With r2SCAN+rVV10, we obtain for the band of the bend of CH bonded to two C and Ru (mixed with the C-C stretch of CH bonded to two C and Ru; the 3rd highest in wavenumber of 4 such; 3 modes per cell) at the reacting site after the step N-H* + Ru(EtCp)(dmpd) → N-Ru(EtCp)* + Hdmpd (dmpd = 2,4-dimethylpentadienyl) on β-Si3N4(0001) with 6.0 NH2 and 6.0 NH per nm² (1.5 nm² cell) (remark: not checked against measurements; the product may have lower forms) an infrared intensity (per cell, field normal to the surface) of 13 km/mol.
With rev-vdW-DF2, we obtain for the band of the torsion of OH bonded to Si (mixed with the bend of OH bonded to Hf; one mode per cell) at the reacting site after the step O-Hf(C5H5)2Cl* + H2O → O-Hf(C5H5)2(OH)* + HCl (earlier: HfCp2Cl2 binds at O-H and loses Cl as HCl) on α-cristobalite SiO₂(101) with a single-silanol density of 4.9 nm⁻² (1.6 nm² cell) (remark: not checked against measurements; the product may have lower forms) an infrared intensity (per cell, field normal to the surface) of 0.1 km/mol.